Calculated properties

DD-r2SCAN run on zinc-blende gallium arsenide, vacancy–vacancy complex (V_Ga–V_As), most stable geometry for each charge state finished: ε(+1/0) − Ev = 0.12 eV, dε(+1/0)/dP, referenced to the VBM = -19 meV/GPa, pressure coefficient of EC − ε(+1/0) = 133 meV/GPa
r2SCAN with spin–orbit coupling + Boltzmann transport with a constant relaxation time run on orthorhombic MoZrSi in Pnma, #62, relaxed using the r2SCAN functional, b the shortest axis and c the longest (remark: the same calculation in r2SCAN missed its lab check on Hall coefficients for a constant mean free path; a component's sign depends on the scattering that is assumed) finished: ordinary RH (B ∥ a, B → 0, 295 K) = -0.513 ×10⁻¹⁰ m³/C, ordinary RH (B ∥ b, B → 0, 295 K) = -7.13 ×10⁻¹⁰ m³/C, ordinary part of the weak-field Hall coefficient at 295 K for H//c (RH < 0 if electron-like) = 0.895 ×10⁻¹⁰ m³/C, orientationally averaged weak-field ordinary Hall coefficient at 295 K = -2.25 ×10⁻¹⁰ m³/C
transition-state theory on PBE0-D3(BJ) run on gas-phase reaction Ta(NEt)(OiPr)3 → Ta(NEt)H(OiPr)2 + Me2CO (remark: not checked against measurements; the saddle lies below the separated products) finished: log10 of the HPL rate constant k∞ in s⁻¹ at 200 °C = -7.8, log10 of the HPL rate constant k∞ in s⁻¹ at 300 °C = -4.1, log10 of the HPL rate constant k∞ in s⁻¹ at 400 °C = -1.4
r2SCAN ΔSCF on r2SCAN+rVV10 geometries run on bare AlN(10-10), surface Al atom (bonded to 3 N, and to O of the adsorbate; 0.1 Å above the adsorbate-free surface's top heavy atom) beside intact adsorbed acetylacetone (enol), coverage 1.08 per nm² (remark: its lab check passed, but had no case like this; at best metastable, as a reacted form is lower) finished: Al 2p3/2 BE shift from the substrate signal = 0.91 eV, initial-state contribution to the substrate-referenced aluminum 2p3/2 binding-energy shift = 0.65 eV, Al 2p3/2 final-state shift vs. the substrate line = 0.26 eV
r2SCAN with spin–orbit coupling + Boltzmann transport with a constant relaxation time run on Au4Al in P213, r2SCAN structure (remark: the same calculation in r2SCAN missed its lab check on Hall coefficients for a constant mean free path; the mean Hall coefficient's sign depends on the scattering that is assumed) finished: weak-field ordinary Hall coefficient at 295 K = -3.96 ×10⁻¹⁰ m³/C
rev-vdW-DF2 run on MoH on Si-terminated Mo₅Si₃(110) (remark: this method missed its lab check) finished: ΔEf vs. Mo(s) and H₂(g) = 1.02 eV
PBE0-D3(BJ)//ωB97X-D3(BJ) run on gaseous Mo(O2CH), name: (formato)molybdenum (remark: not checked against measurements) finished: vertical IP = 7.59 eV, adiabatic IP = 6.78 eV, EA_vert = 0.75 eV
LAK on r2SCAN geometries run on a-In–Ga–Zn–O with cation ratio In:Ga:Zn = 1:2:1, O atom (bonded to 3 Ga; 3.52 Å from the defect) at an O vacancy (charge 0; the missing O was bonded to 1 In, 2 Ga and 1 Zn; nearest metals Ga at 1.6 Å, In at 1.7 Å, Ga at 2.1 Å, Zn at 2.5 Å and Zn at 3.6 Å) (remark: such values missed their lab check; a learned potential made the glass) finished: C_Q (e²qQ/h) of ¹⁷O = 5.29 MHz
HSE06 + Boltzmann transport with a constant mean free path run on tetragonal AuHf₂ in I4/mmm, #139, crystal structure from r2SCAN (remark: the same calculation in r2SCAN missed its lab check) finished: apparent Hall density at T = 295 K based on the magnitude of the average RH = 0.989 ×10²² cm⁻³, μH/λ at 295 K (mean free path λ in nm) = 2.81 cm2/V·s
rev-vdW-DF2 on r2SCAN+rVV10 geometries run on single Zn atom on freestanding h-BN monolayer with a 21.8° tilt grain boundary of pentagon-heptagon (5-7) pairs containing N-N bonds (remark: the same calculation in r2SCAN+rVV10 missed its lab check) finished: E_sheet + E_free atom − E_sheet+atom at the most stable site = 0.16 eV, relative energy of the permeation transition state (reference: isolated atom) = 3.19 eV, energy at the most stable site relative to an adatom on the pristine sheet = -0.04 eV, saddle-point energy for permeation through the sheet, relative to an adatom on the pristine sheet = 3.31 eV
ωB97M-V//ωB97X-D3(BJ) run on gaseous RuHF3, name: trifluorohydridoruthenium (remark: not checked against measurements) finished: vertical detachment energy of the anion = 4.19 eV
r2SCAN with HSE06 band edges run on C-type dysprosia, molybdenum interstitial (Moᵢ) (remark: a lower state may be missing; less sure for a partly filled d or f shell; an unsure finite-size correction; the host's gap may be too narrow) finished: ε(+6/+5) − Ev = 0.90 eV, Ec − ε(+6/+5) = 4.55 eV, ε(+3/+2) − Ev = 2.92 eV, Ec − ε(+3/+2) = 2.54 eV